Simulation summary

ωB97M-V//ωB97X-D3(BJ) gives the pre-reaction complex of the gas-phase protolysis Hf(CH3O)3F + CH3OH → Hf(CH3O)4 + HF (2S+1 = 1) (remark: not checked against measurements) a ΔH_298 with respect to the isolated reactants of -59.4 kJ/mol.

PBEsol ΔSCF on r2SCAN geometries predicts that a rhodium substitutional on titanium (RhTi) in rutile titanium dioxide (charge -1, atom: Ti with 6 O at 1.89 to 2.01 Å, 2.9 Å from the defect) (remark: such values missed their lab check, which had only other elements; less sure, as charge may have moved towards the hole) has a Ti 2p binding energy shift with respect to the pristine bulk of -0.26 eV.

r2SCAN predicts that GeTe (germanium telluride) [R3m] (polar rhombohedral structure, in uniaxial strain normal to (10-10), lateral lattice held) has a true stress σ at a tensile strain of 1.2% of 0.97 GPa, a true stress σ at a tensile strain of 2.1% of 1.54 GPa, a true stress σ at a tensile strain of 2.6% of 1.77 GPa, a true stress σ at a tensile strain of 3% of 1.98 GPa, a true stress σ at a tensile strain of 3.4% of 1.94 GPa and a true stress σ at a tensile strain of 3.8% of 1.81 GPa.

RPBE//rev-vdW-DF2 gives the reaction NH* → H* + N* on Al/Ni-terminated NiAl(110) precovered with 7.5 Al(CH3) per nm² (0.94 nm² cell) (remark: an adsorbed state may be short-lived; the barrier may be too high, as the path starts above the reactants' lowest state; the surface itself rearranges; the layer rearranges into a higher form than its reference, and a lower one may exist) an activation barrier relative to the adsorbed reactant of 2.75 eV.